Simulation summary

Cr3O2F4 (P2_1/c) by r2SCAN+U → net magnetic moment 0.00 μB per atom